Calculated properties

Crystal; Symmetry; System; Theory; Remark; Result
HfCoGe; #190; neutral Co-on-Hf antisite, supercell size: 36 atoms; r²SCAN; -; "density of states within about 0.4 eV of the Fermi level 0.439 states/eV per atom; spin polarisation near the Fermi level -0.82 %; net spin moment of the cell 3.294 μB; largest spin moment on one atom 1.986 μB"
Ge3Si4; R-3m; neutral Si vacancy (site 4 of 4), 42-atom cell, Si-rich; DFT-LDA; doubtful: it includes the strain energy of another functional's geometry; formation energy 2.81 eV
Ti2Te3 (100); #12; 12.0 Å thick film; MS-B86bl; doubtful: it includes the strain energy of another functional's geometry; surface energy 0.06 J/m2
Rb3Mn2Br7; I4/mmm; (100) surface, 7.9 Å film; r2SCAN+rVV10; not the ground state; largest spin moment on one atom 4.610 μB